Computed values

- dried a-SiO₂ with strained, exposed Si atoms and 1.4 free OH groups per nm², C atom (bonded to 3 H and N; one of 8 alike) of intact adsorbed Sn(NMe2)4, coverage = 0.69/nm2: r²SCAN+rVV10 (remark: one small patch, and a learned potential made the glass; the surface is metastable, as it has a lower form) shortest C–H bond length 1.08 Å, maximum C–H bond length 1.09 Å, length of the C–N bond 1.49 Å, height above the topmost non-hydrogen atom of the adsorbate-free surface 1.1 Å
- Cl-terminated Si(100)-(2×1) (one Cl per dimer atom), C atom (in C6H18AlN3; bonded to 3 H and N; C-N 1.49 Å; one of 2 alike) of reacted Al(NMe2)3 (turned into C6H18AlClN3 (with Cl from the slab, on Si)), coverage = 0.85/nm2: r²SCAN+rVV10 (remark: other products may be lower) shortest C–H bond length 1.08 Å, maximum C–H bond length 1.10 Å, height above the topmost non-hydrogen atom of the adsorbate-free surface 0.0 Å